First-principles data

Q: What does DD-PBE0 on HSE06 geometries give for Ti on Hf's site next to interstitial Li in monoclinic HfO2 (P21/c) (charge -1, spin 1, about C1 symmetry, nucleus: Ti with 7 O at 2.09 to 2.38 Å and 1 Li at 2.31 Å, part of the defect and with the most spin)?
A: The N↑ − N↓ in the atom's Voronoi cell is 1.568 electrons.

Q: What does r²SCAN on HSE06 geometries give for nitrogen incorporated on the oxygen sublattice paired with antimony incorporated on the tin sublattice (N_O–Sb_Sn) in tetragonal rutile SnO₂ (charge +1, spin 1/2, about Cs symmetry, nucleus: Sn with 5 O at 2.04 to 2.13 Å and 1 N at 2.14 Å, 2.14 Å from the atom with the most spin)?
A: The N↑ − N↓ in the atom's Voronoi cell is -0.007 electrons.

Q: What does r²SCAN on HSE06 geometries give for tellurium incorporated on the phosphorus sublattice paired with a vacancy on the gallium sublattice (Te_P–V_Ga) in GaP (charge -1, spin 1/2, about Cs symmetry, nucleus: P with 4 Ga at 2.36 to 2.38 Å, 3.79 Å from the atom with the most spin, mean of 2 alike)?
A: The N↑ − N↓ in the atom's Voronoi cell is 0.046 electrons.

Task: estimate the PBEsol on HSE06 geometries result for an interstitial copper atom (Cuᵢ) in Si (charge 0, spin 1/2, about Td symmetry, nucleus: Si with 4 Si at 2.36 Å, 4.69 Å from the atom with the most spin, mean of 4 alike) (remark: probably depends on the cell's size).
Answer: N↑ − N↓ in the atom's Voronoi cell 0.005 electrons

Q: What does HSE give for sulfur incorporated on the carbon sublattice paired with titanium incorporated on the silicon sublattice (S_C–Ti_Si) in 4H-SiC (4H polytype, charge +1, spin 1/2, on the quasi-cubic site of C and the quasi-cubic site of Si, about Cs symmetry, nucleus: Si with 4 C at 1.84 to 1.94 Å, 2.7 Å from the atom with the most spin, mean of 2 alike) (remark: not fully relaxed)?
A: The N↑ − N↓ in the atom's Voronoi cell is 0.018 electrons, the s-orbital spin population in the atom's PAW sphere is 0.003 electrons, the p-orbital spin population in the atom's PAW sphere is -0.002 electrons and the d contribution to the site's PAW-sphere spin magnetisation is 0.008 electrons.

Task: estimate the HSE result for Cl on O's site next to Zn on Al's site in alpha-Al2O3 (R-3c) (charge +1, spin 1/2, about C1 symmetry, nucleus: Cl with 3 Al at 2.14 to 2.25 Å and 1 Zn at 2.41 Å, part of the defect, 2.7 Å from the atom with the most spin).
Answer: N↑ − N↓ in the atom's Voronoi cell 0.008 electrons and p-orbital spin population in the atom's PAW sphere 0.007 electrons

Q: What does r²SCAN on HSE06 geometries give for Hf on Si's site next to Mg on Si's site in beta-Si3N4 (P63/m) (charge -1, spin 1/2, about Cs symmetry, nucleus: Si with 4 N at 1.73 to 1.75 Å, 3.23 Å from the atom with the most spin, mean of 2 alike)?
A: The N↑ − N↓ in the atom's Voronoi cell is 0.000 electrons.

Task: estimate the PBEsol on HSE06 geometries result for Ge on Al's site next to Hf on Al's site in wurtzite AlN (P63mc) (charge -1, spin 1/2, about Cs symmetry, nucleus: Hf with 4 N at 2.00 to 2.23 Å and 1 Ge at 2.59 Å, part of the defect and with the most spin).
Answer: N↑ − N↓ in the atom's Voronoi cell 0.339 electrons

Task: estimate the HSE result for tin incorporated on the hafnium sublattice (Sn_Hf) in tetragonal HfSiO₄ (I4₁/amd, No. 141) (charge +1, spin 1/2, about C1 symmetry, nucleus: Si with 4 O at 1.61 to 1.66 Å, 2.94 Å from the atom with the most spin).
Answer: N↑ − N↓ in the atom's Voronoi cell -0.004 electrons, s-orbital spin population in the atom's PAW sphere -0.001 electrons and p-orbital spin population in the atom's PAW sphere -0.003 electrons

Task: estimate the PBEsol on HSE06 geometries result for lanthanum incorporated on the zirconium sublattice paired with an interstitial hydrogen atom (La_Zr–Hᵢ) in ordered Hf₀.₅Zr₀.₅O₂ (Pc, No. 7) (polar orthorhombic phase, Hf and Zr in alternate (001) planes, charge +1, spin 1/2, about C1 symmetry, nucleus: Hf with 7 O at 2.01 to 2.28 Å, 4.01 Å from the atom with the most spin) (remark: a lower, rearranged state exists).
Answer: N↑ − N↓ in the atom's Voronoi cell 0.007 electrons

Q: What does DD-PBE0 on HSE06 geometries give for hafnium incorporated on the lanthanum sublattice paired with a vacancy on the oxygen sublattice (Hf_La–V_O) in hexagonal La₂O₃ (charge -2, spin 3/2, on the O site with 4 La at a mean 2.39 Å, about C3v symmetry, nucleus: La with 7 O at 2.39 to 2.79 Å, 3.87 Å from the atom with the most spin, mean of 3 alike) (remark: the ground state is unsure)?
A: The N↑ − N↓ in the atom's Voronoi cell is 0.033 electrons.

Q: What does PBEsol on HSE06 geometries give for a substitutional bismuth impurity paired with a substitutional carbon impurity (Bi_Ge–C_Ge) in Ge (at the measured lattice, charge 0, spin 1/2, about C3v symmetry, nucleus: Ge with 4 Ge at 2.44 to 2.46 Å, 3.65 Å from the atom with the most spin, mean of 3 alike)?
A: The N↑ − N↓ in the atom's Voronoi cell is 0.013 electrons.

Q: What does r²SCAN on HSE06 geometries give for carbon incorporated on the boron sublattice paired with magnesium incorporated on the boron sublattice (C_B–Mg_B) in h-BN (at the measured lattice, charge -1, spin 1/2, about C1 symmetry, nucleus: C with 3 N at 1.33 to 1.43 Å, part of the defect and with the most spin) (remark: this charge is never the stable one)?
A: The N↑ − N↓ in the atom's Voronoi cell is 0.454 electrons.

Q: What does r²SCAN on HSE06 geometries give for nitrogen incorporated on the oxygen sublattice paired with titanium incorporated on the zirconium sublattice (N_O–Ti_Zr) in monoclinic ZrO₂ (P2₁/c, No. 14) (charge +2, spin 1/2, on the O site with 3 Zr at a mean 2.09 Å, about C1 symmetry, nucleus: Zr with 7 O at 2.02 to 2.29 Å, 3.07 Å from the atom with the most spin)?
A: The N↑ − N↓ in the atom's Voronoi cell is 0.013 electrons.

Q: What does PBEsol on HSE06 geometries give for aluminum incorporated on the silicon sublattice paired with gallium incorporated on the silicon sublattice (Al_Si–Ga_Si) in quartz (SiO₂) (P3₂21, No. 154) (charge -1, spin 1/2, about C1 symmetry, nucleus: Si with 4 O at 1.58 to 1.63 Å, 3.67 Å from the atom with the most spin)?
A: The N↑ − N↓ in the atom's Voronoi cell is 0.000 electrons.

Q: What does PBEsol on HSE06 geometries give for Cr on Ga's site in zinc-blende GaAs (F-43m) (charge 0, spin 3/2, about C3v symmetry, nucleus: Ga with 4 As at 2.45 to 2.47 Å, 3.99 Å from the atom with the most spin, mean of 6 alike)?
A: The N↑ − N↓ in the atom's Voronoi cell is 0.004 electrons.